Computed values

orthorhombic RuB2, Mn_Ru center, 1/8 substitution by PBEsol → DOS within ~0.4 eV of EF 0.229 states/eV per atom
Ti2S2TeSe (Pm) by LDA → DOS within ~0.4 eV of EF 0.388 states/eV per atom
monoclinic TiTaAl2 (P2/m, No. 10), Ge_Al center (next to 6 Al, 2 Ta and 4 Ti), 1/18 substitution by r2SCAN → DOS within ~0.4 eV of EF 0.784 states/eV per atom
AlB2-type MgB2 by PBE → DOS within ~0.4 eV of EF 0.224 states/eV per atom
trigonal Ti3Nb3Al2C4 (P-3m1, No. 164), Zn_Al center, 25% Zn doping by PBEsol → DOS within ~0.4 eV of EF 0.369 states/eV per atom
monoclinic Ti2WVO8 (Cm, No. 8) by PBEsol → DOS within ~0.4 eV of EF 0.400 states/eV per atom, spin polarization P close to the Fermi level 45.78 %, maximum local spin moment 1.315 μ_B
trigonal Ga5Al3N3Sb3As2 (P3m1, No. 156) by LDA → DOS within ~0.4 eV of EF 0.213 states/eV per atom
monoclinic ordered Hf0.8Ti0.2C (C2/m, No. 12) by r2SCAN → DOS within ~0.4 eV of EF 0.131 states/eV per atom
tetragonal InH2F (P4/mmm, No. 123) by r2SCAN → DOS within ~0.4 eV of EF 0.049 states/eV per atom
rhombohedral TaTiSi2 (R-3m, No. 166), O_i^× center, 28 atoms per supercell by PBE → DOS within ~0.4 eV of EF 0.521 states/eV per atom
half-Heusler IrMnSb (F-43m, No. 216), Ir_Mn^× center, 24 atoms per supercell by RPBE → DOS within ~0.4 eV of EF 0.481 states/eV per atom, spin polarization P close to the Fermi level 40.66 %, total magnetic moment per cell 24.6 μ_B, maximum local spin moment 3.474 μ_B
hexagonal HfMoN2 (P-6m2, No. 187) by PBEsol → DOS within ~0.4 eV of EF 0.284 states/eV per atom
rhombohedral RuCoAl2 (R-3m, No. 166), Sn_Al center (next to 2 Co and 6 Ru), 25% Sn doping by PBEsol → DOS within ~0.4 eV of EF 0.314 states/eV per atom
orthorhombic Au3In3Sb2 (Pmm2, No. 25) by r2SCAN → DOS within ~0.4 eV of EF 0.378 states/eV per atom
tetragonal NaAlSi (P4/nmm, No. 129), Mg_Na center, 12.5% Mg doping by LDA → DOS within ~0.4 eV of EF 0.191 states/eV per atom
fcc Pt by PBEsol → DOS within ~0.4 eV of EF 1.508 states/eV per atom